DFT results

1. Au3CuSn4 (P2/m), (010)-plane biaxial strain: -0.8%: PET-MAD-S 1.6 (machine-learned potential) mean atomic volume 21.7 A^3/atom
2. Bi2MnFeO6 (R3), (0001)-plane biaxial strain: -1.5%: DFT (PBEsol) magnetization M 0.70 μB/atom
3. Co2PtPdSi2 (P-4m2), +4.5% uniaxial strain along [001]: r2SCAN meta-GGA density of states within about 0.2 eV of the Fermi energy 0.509 states/eV per atom
4. Zr2N2O (I4/mmm): SevenNet-0 (machine-learned potential) arithmetic mean of the Voigt and Reuss shear moduli 27.46 GPa, Hill Young's modulus E_H 77.01 GPa, maximum phonon frequency at Γ (simulation cell) 755.2 1/cm, Poisson's ratio (Hill) 0.403, isotropic aggregate V_P 6.396 km s⁻¹, polycrystalline shear wave velocity 2.583 km s⁻¹
5. NiAs-type PtSn (P63/mmc): DFT-LDA (remark: doubtful: it includes the strain energy of another functional's geometry) E_form -0.50 eV per atom [experiment: formation enthalpy = -117 kJ/mol (NiAs type, 298 K)]
6. Li2CuAs (Fm-3m): DFT-LDA (remark: doubtful: the cell is unstable against strain in DFT) elastic stiffness constant C11 45.85 GPa, elastic stiffness constant C12 76.37 GPa, elastic stiffness constant C44 74.65 GPa
7. Al2PAs (P3m1), -3% biaxial strain in the (11-20) plane: PBE+D3 mean atomic volume 21.0 A^3/atom
8. MgAg4Cd2Sn (R-3m), -0.5% strain applied along the [0001] axis: DFT (PBE) mean lateral strain ε_lat 0.129 %